At the PBE+D3(BJ) level, ordered WS1.5Te0.5 in Pmc2_1, no. 26 (-2.4% uniaxial deformation along [100]) shows a unit cell dimension a of 3.161 Å, a b-axis lattice constant of 5.591 Å, a length of lattice vector c of 12.85 Å, a density of 8.650 g/cm3, an avg. NN distance rNN of 2.454 Å and a minimum first-shell coordination distance d_min of S of 2.397 Å.
At the DFT (PBEsol) level, spinel ferrous orthotitanate in Fd-3m, no. 227 shows a unit cell dimension a of 8.394 Å, a density of 5.021 g/cm3 and an avg. NN distance rNN of 1.909 Å. Measurements on Fe2TiO4 (Fd-3m) find a = 8.5 Å (ulvospinel, inverse spinel, approximate) and a density of 4.8 g/cm³ (ulvospinel, inverse spinel, approximate).